Computed values

According to HSE, Ga1 Pd1 Y1 in Pnma, No. 62 (r2SCAN-relaxed structure, b < a < c) has a Fermi velocity averaged over the Fermi surface of 5.33 ×10⁵ m/s. According to LAK, Sr1 Tl2 in P63/mmc, No. 194 (DFT-r2SCAN optimised crystal structure) has a Fermi velocity averaged over the Fermi surface of 6.46 ×10⁵ m/s. At the r²SCAN + SOC level, NaIrO3 in Cmcm (r2SCAN structure, axes a < c < b) shows a Fermi velocity averaged over the Fermi surface of 2.26 ×10⁵ m/s. At the HSE level, LiLuSn in P63mc (r2SCAN structure) (remark: this method found a gap on its coarse mesh, which may be false) shows a Fermi velocity averaged over the Fermi surface of 5.23 ×10⁵ m/s.